Simulation summary

Formula	Space group	Method	Result
Sc6Ru5Ge	Immm, orthorhombic	optB88-vdW	electronic density of states near the Fermi level (within about 0.4 eV) 0.447 states/eV per atom
Ag3GaAl2	Pmmn	GGA-PBEsol	compression modulus 101 GPa